Simulation summary

NbW [I4_1/amd, tetragonal] | PET-OMat-S (machine-learned potential) | ΔE relative to the Cmmm configuration: 0.366 meV per atom